Calculated properties

## reaction Co(EtCp)2* → Co(cyclo[C(CHCH3)CHCHCHCH])(EtCp)* + H* on Al/Co-terminated CoAl(110)
rev-vdW-DF2 results
C-H bond length in the transition state (breaking bond): 1.44 Å
abs(ν<sub>imag</sub>) at the TS, rigid slab: 844 cm-1
q<sub>ads</sub>(TS), net Bader charge: -0.13 e
ZPE difference between transition state and initial state: -0.11 eV

## loss of one H atom from adsorbed CH<sub>3</sub>CH<sub>2</sub>CH<sub>2</sub>C to the Ir(111) surface, leaving CH<sub>3</sub>CH<sub>2</sub>CHC* and H*
rev-vdW-DF2 results
C-H bond length in the transition state (breaking bond): 1.55 Å
abs(ν<sub>imag</sub>) at the TS, rigid slab: 664 cm-1
q<sub>ads</sub>(TS), net Bader charge: -0.18 e
ZPE difference between transition state and initial state: -0.15 eV

## the reaction Rh(acac)(cod)* → Rh(CH3C(O)CHC(CH2)O)(cod)* + H* on Rh(111) precovered with 0.6 acac per nm², 1.57 nm² cell, acac: acetylacetonate, cod: 1,5-cyclooctadiene
rev-vdW-DF2 results
C-H bond length in the transition state (breaking bond): 1.40 Å
abs(ν<sub>imag</sub>) at the TS, rigid slab: 716 cm-1
q<sub>ads</sub>(TS), net Bader charge: -0.29 e
ZPE difference between transition state and initial state: -0.15 eV

## CHNH<sub>2</sub>(ads) → CNH<sub>2</sub>(ads) + H(ads) on CoSi(100) with mixed Co/Si termination
rev-vdW-DF2 results
C-H bond length in the transition state (breaking bond): 1.52 Å
abs(ν<sub>imag</sub>) at the TS, rigid slab: 648 cm-1
q<sub>ads</sub>(TS), net Bader charge: -0.62 e
ZPE difference between transition state and initial state: -0.16 eV